Simulation summary

GGA-PBEsol run on scandium indium nitride Sc2InN3 in No. 164, (10-10) slab, 5.6 Å thick film finished: surface energy σ = 2.8 J m⁻²
r²SCAN run on sodium tetrathiostannate in No. 114, (001) slab, 3.5 Å thick film (remark: doubtful: it includes the strain energy of another functional's geometry) finished: surface energy σ = 0.4 J m⁻²
revPBE+D3(BJ) run on rutile GeO2 in P42/mnm, (110) surface, 15.7 Å film (remark: doubtful: it includes the strain energy of another functional's geometry) finished: surface energy σ = 1.4 J m⁻²
r²SCAN run on fluorite-type AuIn2, (110) slab, 9.2 Å thick film finished: surface energy σ = 0.7 J m⁻²
MACE-MPA-0 (machine-learned potential) run on barium pernitride in No. 15, (010) slab, 6.5 Å thick film finished: surface energy σ = 0.5 J m⁻²
vdW-DF2 run on Al5P2As3 in R3m, (11-20) surface, 6.0 Å film (remark: doubtful: it includes the strain energy of another functional's geometry) finished: surface energy σ = 0.9 J m⁻²
r²SCAN run on trigonal tellurium, (0001) slab, 13.9 Å thick film (remark: doubtful: it includes the strain energy of another functional's geometry) finished: surface energy σ = 0.6 J m⁻²
DFT-LDA run on Sn3STe2 in No. 164, (10-10) slab, 15.0 Å thick film (remark: doubtful: it includes the strain energy of another functional's geometry) finished: surface energy σ = 0.4 J m⁻²